We ran HSE06+D3 on Br3IPd2 in C2, #5 and found that its ΔHf is -0.38 eV/atom.
When AlTiZr in P6_3/mmc, #194 is calculated with r²SCAN, the ΔHf is -0.36 eV/atom.
When CoF4Mn in Cmmm, #65 is calculated with r2SCAN+U, the ΔHf is -2.66 eV/atom.
When SnYbZn in P6_3mc, #186 is calculated with r²SCAN, the ΔHf is -0.61 eV/atom.